{"formula": "ordered Zr0.25Ti0.75Si2", "sg": "Amm2", "xc": "DFT (r2SCAN)", "atomic volume [Å^3/atom]": 14.9}
{"formula": "InGaNAs", "sg": "R3m", "case": "-2% (11-20) biaxial strain", "xc": "DFT-PBEsol", "atomic volume [Å^3/atom]": 18.4}
{"formula": "LiVF3", "sg": "R-3", "case": "+0.5% biaxial strain in the (0001) plane", "xc": "DFT-PBEsol", "atomic volume [Å^3/atom]": 10.2}
{"formula": "Eu2SnP2", "sg": "Ibam", "xc": "PBE+U", "atomic volume [Å^3/atom]": 28.8}
{"formula": "Ga2CS", "sg": "R3m", "xc": "vdW-DF2", "atomic volume [Å^3/atom]": 18.2}
{"formula": "TaNbVN3", "sg": "Pm", "case": "+1.2% (100) biaxial strain", "xc": "DFT (r2SCAN)", "atomic volume [Å^3/atom]": 10.3}
{"formula": "NbSi4C5", "sg": "I-4m2", "case": "-0.5% uniaxial strain along [001]", "xc": "GFN1-xTB (tight binding)", "atomic volume [Å^3/atom]": 11.8}
{"formula": "ReSSe", "sg": "R3m", "xc": "rev-vdW-DF2", "atomic volume [Å^3/atom]": 18.7}
{"formula": "SrZnAl2As", "sg": "P3m1", "xc": "DFT (r2SCAN)", "atomic volume [Å^3/atom]": 23.1}
{"formula": "LuAg2In", "sg": "Fm-3m", "xc": "PET-OMat-S (machine-learned potential)", "atomic volume [Å^3/atom]": 20.6}
{"formula": "ordered Si0.5Ge0.25Sn0.25", "sg": "Pmm2", "case": "+1% [001] uniaxial strain", "xc": "GFN1-xTB (tight binding)", "atomic volume [Å^3/atom]": 24.7}
{"formula": "Au2Ta2P3Cl3", "sg": "Amm2", "xc": "DFT-PBE", "atomic volume [Å^3/atom]": 19.6}
{"formula": "Pb3C2Ge", "sg": "P3m1", "xc": "DFT-PBEsol", "atomic volume [Å^3/atom]": 21.9}
{"formula": "CSi3", "sg": "R3m", "case": "+2.4% biaxial strain in the (0001) plane", "xc": "MACE-MPA-0 (machine-learned potential)", "atomic volume [Å^3/atom]": 15.2}
{"formula": "HfSnO4", "sg": "Cmmm", "xc": "DFT (LDA)", "atomic volume [Å^3/atom]": 12.2}
{"formula": "CsTiCl3 (cesium trichlorotitanate(III))", "sg": "P6_3/mmc", "case": "-1.5% (0001) biaxial strain", "xc": "PET-OMat-S (machine-learned potential)", "atomic volume [Å^3/atom]": 28.2}